Computed values

PBEsol ΔSCF on r²SCAN+rVV10 geometries run on Al2O3(0001) (α phase, clean surface), surface Al atom (bonded to H and 3 O; 0.6 Å above the adsorbate-free surface's top heavy atom) beside reacted SiH3(NEt2) (split into C4H12NSi (on Al and O) and H (on Al)), coverage 0.73 per nm² (remark: its lab check passed, but had no case like this; its calibration, in a metal, may not carry over; other products may be lower) finished: aluminum 2p3/2 ionisation energy referred to the adsorbate-free surface's vacuum level after calibration against a single measured line = 78.09 eV